Computed values

With hybrid DFT (HSE06), we obtain for LiO2 (Cccm) a computed lowest direct bandgap of 2.80 eV.
With DFT (r2SCAN), we obtain for the Mg5Ga3(321) surface (I4/mcm) a surface energy of 0.7 J/m².
Calculations on Mg5Al6O14 (Pmma) (temperature: 300) with Boltzmann equation in r2SCAN yield a κl,avg at T = 300 K (r²SCAN) of 23.8 W/(m K), an average phonon linewidth-to-frequency ratio at 300 K from the Boltzmann transport equation with r2SCAN of 0.77 % and a fraction of the phonon thermal conductivity carried by interband tunneling at 300 K (r2SCAN BTE) of 5.59 %.
Calculations on BeSc4SiS3 (P3m1) with DFT (r2SCAN) yield a mean atomic volume of 17 Å³ per atom.